DFT results

Al-site Zn near the a-Al2O3/a-InGa3Zn2O8 interface, 4-coordinated site (all O) in amorphous Al2O3, 1.3 Å away from interface 2 by HISS (remark: one site in one model; shallow levels aren't counted) -> stable charge state at the VBM of amorphous InGa3Zn2O8 1 e, equilibrium charge state at E_F = E_C in a-InGa3Zn2O8 -1 e